Computed values

## octafluorocyclobutane adsorbed on Si(100)-(2×1), with one OH and one H on each dimer, and every OH on the same side of the row, coverage 0.85 per nm², intact
rev-vdW-DF2//r²SCAN+rVV10 results
remark: not checked against measurements
adsorption energy (negative if bound): -0.30 eV